First-principles data

compound; space group; case; method; result
K2LiAlH6; Fm-3m; pressurized to 3 GPa; DFT (LDA); volume 10.1 Å³ per atom
Y3Au2CuAl3; P-62m; -; DFT-HSE06; density of states within about 0.2 eV of the Fermi level 0.339 states/eV per atom
Ba3TaN3; Cmcm; -; DFT-r2SCAN; formation energy -0.98 eV per atom
ordered Mg0.75Zn0.25S; R-3m; at the lattice parameters of Mg3ZnSe4; TASK; theoretical band gap 3.13 eV
ordered Sn0.1Si0.3Ge0.6; Cm; -; CAM-B3LYP; theoretical band gap 3.26 eV
ordered MoSe1.75S0.25; Cm; at the lattice parameters of Zr4Se7S; DFT (LDA); theoretical band gap 0.00 eV
Hf2SiGeO8; I-4m2; -; HSE06+BSE; "binding energy of the lowest direct exciton 0.657 eV; refractive index at 589 nm with excitons 1.969"
Y2ZrN3; P-3m1; -; DFT-r2SCAN; resistivity times mean free path, ρλ (along c) 30.39 10⁻¹⁶ Ω m²